Calculated properties

[GGA-PBEsol] Cr on 1L 1T-PtSe2 (one adsorbed atom) (remark: the same calculation in r2SCAN+rVV10 missed its lab check on barriers; a closer site of lower spin may have been missed): adatom migration barrier for hopping in the most favorable direction = 0.331 eV
[RPBE] single Ti adatom on 3% biaxially tensile-strained Co(0001) (remark: not checked against measurements): adatom migration barrier for hopping in the most favorable direction = 0.203 eV
[GGA-PBEsol] S adatom on Re(0001) (remark: the same calculation in r2SCAN+rVV10 missed its lab check on barriers): adatom migration barrier for hopping in the most favorable direction = 0.540 eV
[RPBE] single adatom of Co on Mo(110) with one quarter of its top-layer sites taken by Ru (remark: not checked against measurements; functionals disagree on its spin; the added element's arrangement is assumed): adatom migration barrier for hopping in the most favorable direction = 0.510 eV